Computed values

[r²SCAN + harmonic transition-state theory] threefold-coordinated Si atom with one dangling bond and three O neighbours, near the interface between SiO2 and Si(110), 4.3 Å into the amorphous SiO2 from interface 2, total charge 0, reaction: Si• + HF → Si-F + H (remark: one path at one site in one model; the released atom ends up bonded, not free; may include a change elsewhere in the stack; the reactants have a lower arrangement; only H's modes are counted, with one too many at the saddle; no tunnelling; not checked against measurements): KIE (k_H/k_D) of the forward reaction at 125 °C = 1.5, KIE (k_H/k_D) of the forward reaction at 400 °C = 1.3
[r²SCAN + harmonic transition-state theory] C dangling bond on a top-layer C_Si antisite back-bonded to three C atoms near the polar-face SiO2/4H-SiC interface (model 4), 0.9 Å into the 4H-SiC from interface 1, the Si face, (0001), of 4H-SiC against SiO2, total charge 0, reaction: C• + H2O → C-OH + H (remark: one path at one site in one model; only H's modes are counted; no tunnelling; not checked against measurements): KIE (k_H/k_D) of the forward reaction at 125 °C = 8.2, KIE (k_H/k_D) of the forward reaction at 400 °C = 3.4, k_H/k_D for the reverse reaction at 125 °C = 1.3, k_H/k_D for the reverse reaction at 400 °C = 1.4